{"compound": "Nb2As3P", "space_group": "Cm", "method": "PBEsol", "Voigt–Reuss–Hill shear modulus [GPa]": 98.54, "VRH Young's modulus [GPa]": 240.5, "Voigt-Reuss-Hill Poisson ratio ν_VRH": 0.220, "longitudinal wave velocity of the polycrystalline aggregate [km/s]": 6.226, "shear sound speed (polycrystalline) [km/s]": 3.729, "elastic-constant Debye temperature TD [K]": 475.4}
{"compound": "Pt2BiP3", "space_group": "P2_1", "method": "PET-OMat-S (machine-learned potential)", "Voigt–Reuss–Hill shear modulus [GPa]": 71.08, "VRH Young's modulus [GPa]": 182.2, "highest Gamma-point phonon wavenumber of the calculated cell [cm^-1]": 395.4, "formation energy referenced to the Pa-3 phases of PtP2 and PtBi2 [meV per atom]": 179.2, "Voigt-Reuss-Hill Poisson ratio ν_VRH": 0.282, "longitudinal wave velocity of the polycrystalline aggregate [km/s]": 4.734}
{"compound": "Si2SeS3", "space_group": "C2", "method": "PET-OMat-S (machine-learned potential)", "Voigt–Reuss–Hill shear modulus [GPa]": 16.17, "VRH Young's modulus [GPa]": 39.06, "highest Gamma-point phonon wavenumber of the calculated cell [cm^-1]": 519.0, "formation energy referenced to the I-42d phases of SiS2 and SiSe2 [meV per atom]": 5.166, "Voigt-Reuss-Hill Poisson ratio ν_VRH": 0.208, "longitudinal wave velocity of the polycrystalline aggregate [km/s]": 4.091}
{"compound": "BaSr2Ti3O9", "space_group": "P-3m1", "method": "MACE-MPA-0 (machine-learned potential)", "Voigt–Reuss–Hill shear modulus [GPa]": 106.6, "VRH Young's modulus [GPa]": 265.5, "C11 [GPa]": 321.6, "C12 [GPa]": 103.8, "C13 [GPa]": 97.33, "C33 [GPa]": 324.1}
{"compound": "ZrHf3N4", "space_group": "C2/m", "method": "MACE-MPA-0 (machine-learned potential)", "Voigt–Reuss–Hill shear modulus [GPa]": 129.4, "VRH Young's modulus [GPa]": 335.1, "highest Gamma-point phonon wavenumber of the calculated cell [cm^-1]": 471.1, "Voigt-Reuss-Hill Poisson ratio ν_VRH": 0.294, "longitudinal wave velocity of the polycrystalline aggregate [km/s]": 6.079, "shear sound speed (polycrystalline) [km/s]": 3.283}
{"compound": "Co2Sb", "space_group": "P4/nmm", "method": "PET-OMat-S (machine-learned potential)", "Voigt–Reuss–Hill shear modulus [GPa]": 38.08, "VRH Young's modulus [GPa]": 101.2, "C11 [GPa]": 130.0, "C12 [GPa]": 73.21, "C13 [GPa]": 77.47, "C33 [GPa]": 179.3}
{"compound": "Sn2GeSi5", "space_group": "Pm", "method": "PBE", "Voigt–Reuss–Hill shear modulus [GPa]": 46.26, "VRH Young's modulus [GPa]": 112.8, "highest Gamma-point phonon wavenumber of the calculated cell [cm^-1]": 469.7, "formation energy referenced to the Pm phases of Sn3Si5 and Ge3Si5 [meV per atom]": 7.101}
{"compound": "YBiSbO4Br", "space_group": "I4/mmm", "method": "MACE-MPA-0+D3(BJ) (machine-learned potential)", "Voigt–Reuss–Hill shear modulus [GPa]": 44.32, "VRH Young's modulus [GPa]": 114.2, "highest Gamma-point phonon wavenumber of the calculated cell [cm^-1]": 547.6, "formation energy referenced to the P4/mmm phases of YBi2O4Br and YSb2O4Br [meV per atom]": -22.15, "Voigt-Reuss-Hill Poisson ratio ν_VRH": 0.288, "longitudinal wave velocity of the polycrystalline aggregate [km/s]": 4.593}
{"compound": "AlIn3N4", "space_group": "P-43m", "method": "PET-OMat-S (machine-learned potential)", "Voigt–Reuss–Hill shear modulus [GPa]": 69.88, "VRH Young's modulus [GPa]": 178.7, "highest Gamma-point phonon wavenumber of the calculated cell [cm^-1]": 619.0, "formation energy referenced to the F-43m phases of InN and AlN [meV per atom]": 37.27, "Voigt-Reuss-Hill Poisson ratio ν_VRH": 0.279, "empirical-model Hv [GPa]": 10.55}
{"compound": "Hf2TaW2C5", "space_group": "C2/m", "method": "PET-OMat-S (machine-learned potential)", "Voigt–Reuss–Hill shear modulus [GPa]": 173.6, "VRH Young's modulus [GPa]": 432.1, "highest Gamma-point phonon wavenumber of the calculated cell [cm^-1]": 692.2, "Voigt-Reuss-Hill Poisson ratio ν_VRH": 0.245, "longitudinal wave velocity of the polycrystalline aggregate [km/s]": 6.042, "shear sound speed (polycrystalline) [km/s]": 3.514}
{"compound": "Cu2InAlO4", "space_group": "P-3m1", "method": "MACE-MPA-0 (machine-learned potential)", "Voigt–Reuss–Hill shear modulus [GPa]": 42.74, "VRH Young's modulus [GPa]": 115.5, "C11 [GPa]": 172.8, "C12 [GPa]": 81.48, "C13 [GPa]": 87.91, "C33 [GPa]": 378.4}
{"compound": "In2Al2As3Sb", "space_group": "Pmm2", "method": "PET-MAD-S 1.6 (machine-learned potential)", "Voigt–Reuss–Hill shear modulus [GPa]": 29.04, "VRH Young's modulus [GPa]": 74.66, "highest Gamma-point phonon wavenumber of the calculated cell [cm^-1]": 338.9, "Voigt-Reuss-Hill Poisson ratio ν_VRH": 0.285, "empirical-model Hv [GPa]": 4.385, "longitudinal wave velocity of the polycrystalline aggregate [km/s]": 4.473}
{"compound": "Cd2ZnTe3", "space_group": "Pm", "method": "PET-OMAD-S (machine-learned potential)", "Voigt–Reuss–Hill shear modulus [GPa]": 16.40, "VRH Young's modulus [GPa]": 43.59, "highest Gamma-point phonon wavenumber of the calculated cell [cm^-1]": 178.6, "Voigt-Reuss-Hill Poisson ratio ν_VRH": 0.329, "longitudinal wave velocity of the polycrystalline aggregate [km/s]": 3.326, "shear sound speed (polycrystalline) [km/s]": 1.680}
{"compound": "TaAsP", "space_group": "C2/m", "method": "MACE-MPA-0 (machine-learned potential)", "Voigt–Reuss–Hill shear modulus [GPa]": 80.14, "VRH Young's modulus [GPa]": 207.7, "Voigt-Reuss-Hill Poisson ratio ν_VRH": 0.296, "longitudinal wave velocity of the polycrystalline aggregate [km/s]": 5.425, "shear sound speed (polycrystalline) [km/s]": 2.921, "elastic-constant Debye temperature TD [K]": 378.3}
{"compound": "HfTiSi6O16", "space_group": "C2", "method": "MACE-MPA-0 (machine-learned potential)", "Voigt–Reuss–Hill shear modulus [GPa]": 24.13, "VRH Young's modulus [GPa]": 50.33, "highest Gamma-point phonon wavenumber of the calculated cell [cm^-1]": 1142, "formation energy referenced to the C2 phases of TiSi3O8 and HfSi3O8 [meV per atom]": -0.845}
{"compound": "Bi3SbSe3Te3", "space_group": "Pm", "method": "PET-MAD-S 1.6+D3(BJ) (machine-learned potential)", "Voigt–Reuss–Hill shear modulus [GPa]": 17.34, "VRH Young's modulus [GPa]": 44.11, "Voigt-Reuss-Hill Poisson ratio ν_VRH": 0.272}
{"compound": "ZnSc2N2F2", "space_group": "F-43m", "method": "SevenNet-0 (machine-learned potential)", "Voigt–Reuss–Hill shear modulus [GPa]": 26.13, "VRH Young's modulus [GPa]": 72.49, "C11 [GPa]": 135.3, "C12 [GPa]": 93.17, "C44 [GPa]": 30.18, "highest Gamma-point phonon wavenumber of the calculated cell [cm^-1]": 692.3}
{"compound": "Cs2Pt3S4", "space_group": "Fmmm", "method": "PBEsol", "Voigt–Reuss–Hill shear modulus [GPa]": 9.72, "VRH Young's modulus [GPa]": 25.78, "Voigt-Reuss-Hill Poisson ratio ν_VRH": 0.326, "longitudinal wave velocity of the polycrystalline aggregate [km/s]": 2.347, "shear sound speed (polycrystalline) [km/s]": 1.192, "elastic-constant Debye temperature TD [K]": 133.6}
{"compound": "YSc4N5", "space_group": "I4/m", "method": "PBE", "Voigt–Reuss–Hill shear modulus [GPa]": 142.9, "VRH Young's modulus [GPa]": 341.6, "C11 [GPa]": 372.7, "C12 [GPa]": 92.31, "C13 [GPa]": 97.57, "C33 [GPa]": 359.1}
{"compound": "W3MoS4Te2Se2", "space_group": "Pm", "method": "MACE-MPA-0+D3(BJ) (machine-learned potential)", "Voigt–Reuss–Hill shear modulus [GPa]": 36.84, "VRH Young's modulus [GPa]": 91.29, "highest Gamma-point phonon wavenumber of the calculated cell [cm^-1]": 392.5, "Voigt-Reuss-Hill Poisson ratio ν_VRH": 0.239}
{"compound": "Sb2SSeTe", "space_group": "R3m", "method": "PET-MAD-S 1.6+D3(BJ) (machine-learned potential)", "Voigt–Reuss–Hill shear modulus [GPa]": 19.83, "VRH Young's modulus [GPa]": 50.56, "C11 [GPa]": 76.90, "C12 [GPa]": 27.01, "C13 [GPa]": 24.53, "C33 [GPa]": 44.00}
{"compound": "In3Al2GaS3Se3", "space_group": "Cm", "method": "PET-OMat-S+D3(BJ) (machine-learned potential)", "Voigt–Reuss–Hill shear modulus [GPa]": 18.11, "VRH Young's modulus [GPa]": 45.44, "highest Gamma-point phonon wavenumber of the calculated cell [cm^-1]": 369.3, "formation energy referenced to the P3m1 phases of InGaSSe and InAlSSe [meV per atom]": -3.372}
{"compound": "Pd2Se2TeS", "space_group": "P2_1", "method": "PET-OMAD-S (machine-learned potential)", "Voigt–Reuss–Hill shear modulus [GPa]": 21.57, "VRH Young's modulus [GPa]": 54.66, "highest Gamma-point phonon wavenumber of the calculated cell [cm^-1]": 357.4, "Voigt-Reuss-Hill Poisson ratio ν_VRH": 0.267, "longitudinal wave velocity of the polycrystalline aggregate [km/s]": 3.247, "shear sound speed (polycrystalline) [km/s]": 1.831}
{"compound": "Ga3Al2P3As2", "space_group": "Cm", "method": "GFN1-xTB (tight binding)", "Voigt–Reuss–Hill shear modulus [GPa]": 34.44, "VRH Young's modulus [GPa]": 87.28, "Voigt-Reuss-Hill Poisson ratio ν_VRH": 0.267, "empirical-model Hv [GPa]": 5.200}
{"compound": "ZnGeN2", "space_group": "R3m", "method": "SevenNet-l3i5+D3(BJ) (machine-learned potential)", "Voigt–Reuss–Hill shear modulus [GPa]": 72.61, "VRH Young's modulus [GPa]": 190.5, "C11 [GPa]": 291.3, "C12 [GPa]": 133.4, "C13 [GPa]": 87.35, "C33 [GPa]": 319.2}
{"compound": "Na3P", "space_group": "Immm", "method": "PBEsol", "Voigt–Reuss–Hill shear modulus [GPa]": 14.76, "VRH Young's modulus [GPa]": 37.86, "Voigt-Reuss-Hill Poisson ratio ν_VRH": 0.282, "longitudinal wave velocity of the polycrystalline aggregate [km/s]": 4.919, "shear sound speed (polycrystalline) [km/s]": 2.709, "elastic-constant Debye temperature TD [K]": 327.8}
{"compound": "Li4MnFe3As4O16", "space_group": "Pm", "method": "CHGNet 0.3.0 (machine-learned potential)", "remark": "not the ground state", "Voigt–Reuss–Hill shear modulus [GPa]": 22.13, "VRH Young's modulus [GPa]": 59.32, "highest Gamma-point phonon wavenumber of the calculated cell [cm^-1]": 784.5, "formation energy referenced to the Pnma phases of LiMnAsO4 and LiFeAsO4 [meV per atom]": -0.290, "Voigt-Reuss-Hill Poisson ratio ν_VRH": 0.340, "longitudinal wave velocity of the polycrystalline aggregate [km/s]": 4.751}
{"compound": "CsK3Hg4Sb4", "space_group": "P2/m", "method": "PBEsol+D3", "remark": "doubtful: it relaxed to a cell whose proportions differ from the given one's by over 8%", "Voigt–Reuss–Hill shear modulus [GPa]": 17.09, "VRH Young's modulus [GPa]": 42.05}
{"compound": "CuSnP2", "space_group": "I-42d", "method": "PET-OMAD-S (machine-learned potential)", "Voigt–Reuss–Hill shear modulus [GPa]": 12.06, "VRH Young's modulus [GPa]": 34.43, "C11 [GPa]": 84.01, "C12 [GPa]": 78.37, "C13 [GPa]": 73.45, "C33 [GPa]": 97.06}
{"compound": "spinel ZnIn2O4", "space_group": "Fd-3m", "method": "r2SCAN", "Voigt–Reuss–Hill shear modulus [GPa]": 64.42, "VRH Young's modulus [GPa]": 170.0, "C11 [GPa]": 224.1, "C12 [GPa]": 123.5, "C44 [GPa]": 76.03, "Voigt-Reuss-Hill Poisson ratio ν_VRH": 0.320}
{"compound": "Cs3KCl4", "space_group": "Pm-3m", "method": "PET-MAD-S 1.6 (machine-learned potential)", "Voigt–Reuss–Hill shear modulus [GPa]": 7.36, "VRH Young's modulus [GPa]": 18.97, "highest Gamma-point phonon wavenumber of the calculated cell [cm^-1]": 126.6, "formation energy referenced to the Fm-3m phases of KCl and CsCl [meV per atom]": 32.63, "Voigt-Reuss-Hill Poisson ratio ν_VRH": 0.288, "longitudinal wave velocity of the polycrystalline aggregate [km/s]": 2.883}
{"compound": "NaLi3Cl4", "space_group": "Pm-3m", "method": "PBEsol", "Voigt–Reuss–Hill shear modulus [GPa]": 20.48, "VRH Young's modulus [GPa]": 51.02, "highest Gamma-point phonon wavenumber of the calculated cell [cm^-1]": 283.6, "formation energy referenced to the Fm-3m phases of LiCl and NaCl [meV per atom]": 34.30, "Voigt-Reuss-Hill Poisson ratio ν_VRH": 0.245, "longitudinal wave velocity of the polycrystalline aggregate [km/s]": 5.319}